Computed values

Q: What does a dielectric-dependent hybrid with spin–orbit coupling give for the junction between K0.5Ag0.5TaO3 and LaGa0.75Sc0.25O3, coherently strained to (001)-oriented LaGa0.75Sc0.25O3?
A: The VBM of the first layer relative to the second layer is 0.268 eV, the calculated bandgap of the first layer is 3.589 eV and the calculated bandgap of the second layer is 6.467 eV.

Task: estimate the r²SCAN+rVV10 with HSE06 band edges result for Rh (111) bonded to Li2O (110) (antifluorite structure).
Answer: electron injection barrier 3.81 eV

Q: What does HSE06 with spin–orbit coupling give for the junction between MgSTe (50% Te) and AlGaSb (43.75% Al), coherently strained to (110)-oriented InAs (remark: this method failed a lab check: barrier for electrons)?
A: The CBM of the second layer relative to the first layer is -0.040 eV.

Q: What does r²SCAN+rVV10 give for tetragonal CuGaTe2 (110)/cubic ZnTe (110) (remark: this method missed its lab check)?
A: The CBM of the film relative to the substrate is -0.41 eV.